Q: What does HSE06 hybrid DFT give for boron at the carbon position neighboring boron at the carbon position in 3C-silicon carbide (F-43m) (3C polytype, charge -1, spin 1/2, about C2v symmetry, nucleus: C with 4 Si at 1.87 to 1.90 Å, 3.11 Å from the atom with the most spin, mean of 4 alike)?
A: The isotropic ¹³C hyperfine coupling constant is 1.63 MHz, the dipolar part of the ¹³C hyperfine interaction, (A∥ − A_iso)/2 is 1.04 MHz, the net unpaired spin inside the atomic Voronoi polyhedron is 0.008 electrons and the spin-up minus spin-down p occupation in the atom's PAW sphere is 0.005 electrons.

Q: What does PBEsol on HSE06 geometries give for substitutional magnesium neighboring substitutional germanium in carbon (C) (Fd-3m) (charge -1, spin 1/2, about Cs symmetry, nucleus: C with 4 C at 1.52 to 1.55 Å, 4.27 Å from the atom with the most spin)?
A: The isotropic ¹³C hyperfine coupling constant is 21.9 MHz, the dipolar part of the ¹³C hyperfine interaction, (A∥ − A_iso)/2 is 1.07 MHz and the net unpaired spin inside the atomic Voronoi polyhedron is 0.013 electrons.